formula	case	method	remark	result
hydroxylated (-111) face of monoclinic-phase HfO2 bearing 2.3 terminal and 2.3 bridging OH groups per square nanometer	C atom (in C11H13Hf; bonded to H, 2 C and Hf; one of 10 alike) of the adsorbed product of the step O-H* + HfCp2Me2 → O-Hf(C5H5)2Me* + CH4, coverage 0.76 per nm²	PBEsol ΔSCF on r2SCAN+rVV10 geometries	its lab check passed, but had no case like this; the product may have lower forms	BE(C 1s) relative to E_vac of the surface prior to adsorption (single-line experimental calibration) 289.67 eV
the gas-phase dissociative ionization e⁻ + SiF(NH2) → SiF⁺ + NH2 + 2 e⁻	-	B2GP-PLYP-D3(BJ)//ωB97X-D3(BJ)	not checked against measurements	0 K thermochemical threshold energy 11.91 eV
Si40C44H60 model of a-SiC:H at 42 at% H	reaction Si-Si + NH3 → Si-NH2 + H-Si of one molecule with one Si-Si bond, at one 2.39 Å bond picked for a low product, with the attacked Si bonded to 1 H, 2 C and 1 Si, and the leaving Si to 2 C and 2 Si at angles of 95°, 115° and 130° to the bond	r2SCAN on r2SCAN+rVV10 geometries	the same calculation in r2SCAN+rVV10 missed its lab check on reaction energies; the glass is a bond-switching model	ΔE_rxn (vs. free molecule + empty glass, negative = favourable) -0.14 eV
tetragonal (P42/nmc) phase of Hf0.5Zr0.5O2 doped with Zn on 3.12% of cation sites, with 1.56% of the O sites vacant for charge compensation	stress-free, one quasi-random Zr16Hf15ZnO63 cell	LDA	the same calculation in r2SCAN+rVV10 missed its lab check	ΔE vs. Pca2_1 19.6 meV per formula unit